First-principles data

| Formula | Symmetry | System | Method | Remark | Result |
|---|---|---|---|---|---|
| Nb (columbium) | Im-3m | shear plane (112), shear direction [11-1], remaining stresses zero | DFT-r2SCAN | not checked against measurements; approximate; only a few wavevectors were tested | critical true stress σc (elastic instability occurs first) 12.1 GPa; engineering shear strain at the onset of instability 30.2 % |
| amorphous Si2N2O with 1.7 × 10¹⁴ NH2/cm², 3.4 × 10¹⁴ OH/cm² and 3.4 × 10¹⁴ NH/cm² | - | etch step (*N)(*O)2Si(NH2) + HF(g) + H2O(g) → (*O)2SiF(NH2) + *NH + H2O(g) (HF breaking the Si-N back bond, with H2O as the proton's relay), Si site with initial bond lengths Si-O 1.63, 1.64 Å and Si-N 1.71, 1.72 Å, breaking the 1.72 Å bond, 1.18 nm² cell | transition-state theory on HSE06-D3(BJ)//r2SCAN+rVV10 | r2SCAN+rVV10 missed its lab check on barriers; a higher saddle may lie on the way; its edge-sharing tetrahedra may be unusually reactive; one patch of a glass that a learned potential made; one site of one small amorphous model; the surface is metastable, as it has a lower form | log₁₀ of the surface reaction rate constant k (s⁻¹) from the adsorbed state at 25 °C -10.5; log₁₀ of the surface reaction rate constant k (s⁻¹) from the adsorbed state at 250 °C -0.8; log₁₀ of the surface reaction rate constant k (s⁻¹) from the adsorbed state at 600 °C 4.3 |